r²SCAN predicts that an isolated Sb solute atom in cubic Os3CoSi4 (Im-3m, #229) has a solution enthalpy ΔH_sol of antimony of 2.45 eV, a Sb solution enthalpy at saturation of 2.57 eV, a relaxation volume of the Sb solute of 10.4 Å3 and a heat of solution at saturation minus that from the element of 0.12 eV.